First-principles data

amorphous In-Zn oxide (In:Zn = 1:2), interstitial H (charge -1; with two electrons trapped on metals) by r²SCAN (remark: not checked against measurements; a learned potential made the glass; without the cell's charged background, about 0.2 eV higher per unit of positive charge; with the core hole its sign may differ; most sites may ionize in a larger cell; most sites include a lasting rearrangement of the glass; most sites are probably less stable than at charge +1) → initial-state O 1s binding-energy shift (averaged over the O other than a hydroxyl's within 4 Å of the defect, relative to the same atoms without it, mean over 29 sites) -0.04 eV, initial-state O 1s binding-energy shift (averaged over the O other than a hydroxyl's within 4 Å of the defect, relative to the same atoms without it, lowest of 29 sites) -0.27 eV, initial-state O 1s binding-energy shift (averaged over the O other than a hydroxyl's within 4 Å of the defect, relative to the same atoms without it, highest of 29 sites) 0.13 eV
amorphous 1:1:2 indium-gallium-zinc oxide, O atom (bonded to 1 In and 2 Zn; to 1 In and 3 Zn without the defect; 1.52 Å from the defect) at interstitial H (charge +1; as a hydroxyl; nearest metals Zn at 2.4 Å, Zn at 2.4 Å, Zn at 2.5 Å, In at 2.7 Å and Zn at 2.8 Å) by r²SCAN (remark: not checked against measurements; a learned potential made the glass; includes a lasting rearrangement of the glass; without the cell's charged background, about 0.2 eV higher per unit of positive charge; with the core hole its sign may differ) → initial-state O 1s binding-energy shift (relative to its element's mean in the defect-free film) -0.20 eV, initial-state O 1s binding-energy shift (relative to the same atom without the defect) -0.20 eV
amorphous In-Ga oxide (In:Ga = 1:2), O atom (bonded to 1 In and 2 Ga; to 1 In and 3 Ga without the defect; 2.21 Å from the defect) at an O vacancy (charge +2; the missing O was bonded to 1 In and 2 Ga; nearest metals Ga at 2.1 Å, Ga at 2.2 Å, In at 2.9 Å, In at 3.3 Å and Ga at 3.4 Å) by r²SCAN (remark: not checked against measurements; a learned potential made the glass; without the cell's charged background, about 0.2 eV higher per unit of positive charge; with the core hole its sign may differ) → initial-state O 1s binding-energy shift (relative to its element's mean in the defect-free film) 0.73 eV, initial-state O 1s binding-energy shift (relative to the same atom without the defect) 0.81 eV
amorphous indium-zinc oxide (5:1 In:Zn), O atom (bonded to 3 In; 3.29 Å from the defect) at two interstitial H from a split H2 (charge 0; as one H on metal and a hydroxyl; the metals nearest to either H are In at 1.8 Å, Zn at 2.3 Å, In at 2.6 Å, In at 2.8 Å and In at 3.2 Å) by r²SCAN (remark: not checked against measurements; a learned potential made the glass; with the core hole its sign may differ) → initial-state O 1s binding-energy shift (relative to its element's mean in the defect-free film) 0.05 eV, initial-state O 1s binding-energy shift (relative to the same atom without the defect) 0.07 eV